When an antimony-for-tellurium substitution (next to 2 Cd and 2 Zn) in Cd3Zn2SeTe4 (space group F222) (1 out of 12) is calculated with DFT (PBEsol), the calculated widest gap near the Fermi level is 0.493 eV and the calculated gap between filled and empty levels is 0.000 eV.
We ran BEEF-vdW on a strontium-for-barium substitution in BaRh2Zn2 intermetallic (space group I4/mmm) (1 out of 5) (remark: doubtful: it includes the strain energy of another functional's geometry) and found that its substitution energy is -0.02 eV.